We ran B2GP-PLYP-D3(BJ)//ωB97X-D3(BJ) on dissociative ionization of gaseous AlH2(NH3) into AlH(NH3) + H⁺ + 2 e⁻ by electron impact (remark: not checked against measurements) and found that its 0 K thermochemical limit for the reaction is 16.07 eV.